## tetragonal ordered AlSb₀.₅As₀.₅ (P4/mmm, #123), +2.4% strain along the [110] axis, no transverse cell relaxation
DFT-PBEsol results
remark: doubtful
strain energy: 5.188 meV per atom

## tetragonal ordered In₀.₅Al₀.₅P (P4̄m2, #115), biaxially strained by +1% in the (110) plane
DFT-PBEsol results
strain energy: 1.460 meV per atom
mean in-plane stress σ∥ (positive = tensile): 1.021 GPa

## trigonal GaAl₂P₃ (P3m1, #156), uniaxial strain ∥ [0001]: +3%
DFT (LDA) results
strain energy: 8.514 meV per atom
σ_uniaxial (tensile > 0): 4.558 GPa

## TaPd2 (Immm), -2.25% biaxial strain in the (100) plane
SevenNet-l3i5 (machine-learned potential) results
strain energy: 9.402 meV per atom
mean in-plane stress σ∥ (positive = tensile): -4.041 GPa

## sphalerite-type cadmium selenide, biaxially strained by +2.4% in the (110) plane
SCAN+rVV10 results
strain energy: 7.633 meV per atom
mean in-plane stress σ∥ (positive = tensile): 2.012 GPa

## Ba3PtO4 (I4/mmm), -1% biaxial strain in the (001) plane
r2SCAN+SOC results
strain energy: 3.625 meV per atom
mean in-plane stress σ∥ (positive = tensile): -3.247 GPa

## monoclinic Cu₂B₂S₃Se (C2, #5), biaxially strained by -1% in the (001) plane
DFT-PBEsol results
strain energy: 1.906 meV per atom
mean in-plane stress σ∥ (positive = tensile): -2.139 GPa

## 3R-LaCuO₂, biaxially strained by -2.4% in the (0001) plane
PET-OMAD-S (machine-learned potential) results
strain energy: 7.381 meV per atom
mean in-plane stress σ∥ (positive = tensile): -1.932 GPa

## hexagonal diamond silicon, biaxially strained by +3% in the (101̄0) plane, cell otherwise fixed
PET-OMAD-S (machine-learned potential) results
strain energy: 22.61 meV per atom
mean in-plane stress σ∥ (positive = tensile): 5.747 GPa

## rhombohedral In₃Al₂AsSb₄ (R3m, #160), biaxially strained by +2% in the (101̄0) plane, cell otherwise fixed
SevenNet-0 (machine-learned potential) results
strain energy: 7.469 meV per atom
mean in-plane stress σ∥ (positive = tensile): 1.752 GPa

## Zn2SiGeSe6 (R3), +1.5% uniaxial strain along [0001]
r2SCAN+D3(BJ) results
strain energy: 0.526 meV per atom
σ_uniaxial (tensile > 0): 0.498 GPa

## tetragonal bismuth oxyselenide (Bi₂O₂Se) (I4/mmm, #139), biaxially strained by +1.5% in the (110) plane
WC results
strain energy: 4.076 meV per atom
mean in-plane stress σ∥ (positive = tensile): 2.417 GPa

## orthorhombic Hf₂N₂S (Immm, #71), uniaxial strain ∥ [010]: -2.4%
DFT-PBEsol results
remark: doubtful
strain energy: 7.211 meV per atom

## tetragonal B₂NP (P4̄m2, #115), biaxially strained by +3% in the (110) plane
mBEEF results
strain energy: 25.27 meV per atom
mean in-plane stress σ∥ (positive = tensile): 15.62 GPa

## tetragonal Li₂TlAlSe₄ (I4̄, #82), biaxially strained by -1% in the (001) plane
DFT-PBEsol results
strain energy: 0.514 meV per atom
mean in-plane stress σ∥ (positive = tensile): -0.339 GPa

## tetragonal Pb₅SSe₃Te (I4mm, #107), uniaxial strain ∥ [001]: -2.25%
DFT (LDA) results
strain energy: 6.175 meV per atom
σ_uniaxial (tensile > 0): -3.391 GPa

## chalcopyrite zinc tin arsenide, -2.4% strain along the [001] axis, no transverse cell relaxation
DFT-r2SCAN results
strain energy: 4.362 meV per atom
σ_uniaxial (tensile > 0): -2.345 GPa

## trigonal TaNb₅S₆ (P3̄1m, #162), biaxially strained by +3% in the (0001) plane
DFT (LDA) results
remark: doubtful
strain energy: 25.17 meV per atom

## tetragonal SnGe₄C (I4̄m2, #119), biaxially strained by -0.75% in the (001) plane
DFT-r2SCAN results
strain energy: 1.188 meV per atom
mean in-plane stress σ∥ (positive = tensile): -1.085 GPa

## tetragonal ordered Mg₀.₅Hg₀.₅Se (P4̄m2, #115), biaxially strained by +3.6% in the (001) plane
DFT-r2SCAN results
strain energy: 8.772 meV per atom
mean in-plane stress σ∥ (positive = tensile): 1.376 GPa

## HfSnO4 (C2/c), +1.5% biaxial strain in the (100) plane, other dimensions held
r2SCAN+SOC results
strain energy: 7.471 meV per atom
mean in-plane stress σ∥ (positive = tensile): 6.767 GPa

## monoclinic Hg₂MgZn₃S₆ (Cm, #8), +2.25% shear deformation between [001] and [010]
PET-OMat-S (machine-learned potential) results
strain energy: 0.768 meV per atom
τ: 0.483 GPa

## galena (lead(II) sulfide) (Fm3̄m, #225), uniaxial strain ∥ [110]: +1%
DFT (LDA) results
strain energy: 0.408 meV per atom
σ_uniaxial (tensile > 0): 0.481 GPa

## KNa2Sb (Fm-3m), -0.8% biaxial strain in the (001) plane
DFT (LDA) results
strain energy: 0.548 meV per atom
mean in-plane stress σ∥ (positive = tensile): -0.335 GPa